According to r2SCAN meta-GGA, tetragonal K1 O2 S1 U1 (P4mm, no. 99) has an electrons per atom (filled shells, O 2p) of 4.6, a band centre from the valence band top (filled shells, O 2p) of -3.43 eV, an electrons per atom (filled shells, S 3p) of 4.7 and a band centre from the valence band top (filled shells, S 3p) of -1.52 eV. According to r2SCAN meta-GGA, orthorhombic NiRh$_3$Ga intermetallic (Cmcm, no. 63) has an electrons per atom (filled shells, Ga 4p) of 2.2 and a band centre from the Fermi level (filled shells, Ga 4p) of -4.06 eV.